{"compound": "B2 GaRh", "method": "TM", "DOS within ~0.2 eV of EF [states/eV per atom]": 0.395, "average band velocity magnitude at EF [10⁵ m/s]": 4.608}
{"compound": "hexagonal close-packed iridium", "method": "WC", "DOS within ~0.2 eV of EF [states/eV per atom]": 1.181}
{"compound": "Al₂CuNi₂", "space_group": "P3m1", "method": "LDA", "DOS within ~0.2 eV of EF [states/eV per atom]": 0.532}
{"compound": "LaIrZn", "space_group": "P-6m2", "system": "+2.4% uniaxial strain along [1-100], other dimensions held", "method": "GGA-PBEsol", "DOS within ~0.2 eV of EF [states/eV per atom]": 0.481, "average band velocity magnitude at EF [10⁵ m/s]": 4.190, "elastic strain energy [meV/atom]": 5.406, "axial stress under uniaxial loading (tensile positive) [GPa]": 3.149}
{"compound": "AgBaMg₂Zn", "space_group": "I4mm", "method": "HISS+SOC", "DOS within ~0.2 eV of EF [states/eV per atom]": 0.611}
{"compound": "Mo₄Nb₃Ta", "space_group": "Pmmm", "method": "WC", "DOS within ~0.2 eV of EF [states/eV per atom]": 0.609}
{"compound": "GaInMn₂", "space_group": "P4/mmm", "method": "r2SCAN+SOC", "DOS within ~0.2 eV of EF [states/eV per atom]": 0.657, "largest local magnetic moment (spin contribution) [μ_B]": 3.681, "magnitude of the largest atomic orbital magnetic moment [μ_B]": 0.010}
{"compound": "C₂SSeV₄", "space_group": "P6̄m2", "method": "HSE03+SOC", "DOS within ~0.2 eV of EF [states/eV per atom]": 0.216}
{"compound": "MgHf2C", "space_group": "P63/mmc", "method": "HSE06", "DOS within ~0.2 eV of EF [states/eV per atom]": 0.426}
{"compound": "HfNb3C4", "space_group": "Cmmm", "method": "WC", "DOS within ~0.2 eV of EF [states/eV per atom]": 0.356}
{"compound": "C₃HfTiW", "space_group": "Imm2", "method": "mBEEF", "DOS within ~0.2 eV of EF [states/eV per atom]": 0.283}
{"compound": "TiRh2", "space_group": "Cmmm", "system": "-0.5% biaxial strain in the (001) plane", "method": "HSE06", "DOS within ~0.2 eV of EF [states/eV per atom]": 0.447, "elastic strain energy [meV/atom]": 0.836, "average in-plane stress (σxx + σyy)/2 (tensile > 0) [GPa]": -1.807}
{"compound": "As₂Ga₂InN", "space_group": "Cm", "method": "HSE06", "DOS within ~0.2 eV of EF [states/eV per atom]": 0.020}
{"compound": "Al₃Ti₂W", "space_group": "Cmmm", "method": "OFR2", "DOS within ~0.2 eV of EF [states/eV per atom]": 0.664}
{"compound": "Ni₃W₄", "space_group": "P6/mmm", "method": "BLYP", "DOS within ~0.2 eV of EF [states/eV per atom]": 1.138}
{"compound": "NbRhIr2", "space_group": "P4/mmm", "method": "rSCAN", "DOS within ~0.2 eV of EF [states/eV per atom]": 0.392, "average band velocity magnitude at EF [10⁵ m/s]": 6.358}